Crystal & Symmetry & Theory & Remark & Formation energy per atom [eV atom⁻¹] \\
\hline
Te₄TiW & Cm, No. 8 & r2SCAN-L & doubtful: it includes the strain energy of another functional's geometry & -0.32 \\
CoHfSi & R3̄m, No. 166 & r2SCAN meta-GGA & - & -0.31 \\